Computed values

| formula | space group | method | remark | hole eff. mass (directional harmonic avg.) [m₀] |
|---|---|---|---|---|
| BaSrW2O8 | I-4m2 | r2SCAN-L | doubtful | 2.655 |